a-SiCN:H with 39 at.% H (modeled as Si₃₆N₂₂C₂₈H₅₄), reaction Si-C + H2S → Si-SH + H-C of one molecule with one Si-C bond, at one 1.92 Å bond picked for a low transition state, with the attacked Si bonded to 2 N and 2 C, and the leaving C to 1 H and 3 Si at angles of 93°, 102° and 146° to the bond by transition-state theory on r2SCAN+rVV10 (remark: not checked against measurements; the glass is a bond-switching model; a higher saddle may lie on the way; no tunnelling or back reaction) -> log10 of the frequency factor in s⁻¹ at 900 °C, zero-point term included 11.2